DFT results

compound; symmetry; functional; refractive index at 589 nm (across c); refractive index at 589 nm (along c)
CsNaTcI6; P312; r2SCAN+rVV10 shifted to the HSE06 gap; 2.50; 2.33